OH-terminated amorphous SiO2 (4.1 OH nm⁻²), reaction O-H* + MoO2Br2 → O-MoOBr2(OH)*, cell footprint 1.45 nm²
functional: r2SCAN+rVV10
remark: one patch of a glass that a learned potential made; the slab has a lower form
dTS(H–O) of the bond formed in the reaction: 1.27 Å
dTS(Mo–O) of the bond formed in the reaction: 2.04 Å
O–H separation at the saddle point for the bond that breaks: 1.14 Å
lower bound on the imaginary frequency of the transition state: 308 cm⁻¹

NH2/NH-terminated amorphous Si3N4 (4.3 NH2/nm², 4.3 NH/nm²), reaction C2H3O2* + H2 → AcOH + H* at a full inhibitor layer of acetic acid (bound by AcOH + NH2* → C2H3O2* + NH3; 4.3 per nm²), cell footprint 1.16 nm²
functional: r2SCAN+rVV10
remark: one patch of a glass that a learned potential made; the slab has a lower form
dTS(H–O) of the bond formed in the reaction: 1.27 Å
dTS(H–Si) of the bond formed in the reaction: 1.73 Å
H-H distance at the transition state, for a bond that the reaction breaks: 0.95 Å
O–Si separation at the saddle point for the bond that breaks: 1.80 Å
lower bound on the imaginary frequency of the transition state: 811 cm⁻¹
zero-point energy correction to the transition-state energy relative to the separated reactants: 0.14 eV

OH-terminated amorphous HfO2 (6.7 OH nm⁻²), reaction Si(nBu)(OH)3 → C4H11O3Si* + H* (by O-H scission; Si(nBu)(OH)3 = butyltrihydroxysilane), cell footprint 1.19 nm²
functional: r2SCAN+rVV10
remark: one patch of a glass that a learned potential made; other bonds change too
dTS(H–O) of the bond formed in the reaction: 1.18 Å
dTS(O–Hf) of the bond formed in the reaction: 2.40 Å
O–H separation at the saddle point for the bond that breaks: 1.23 Å
lower bound on the imaginary frequency of the transition state: 259 cm⁻¹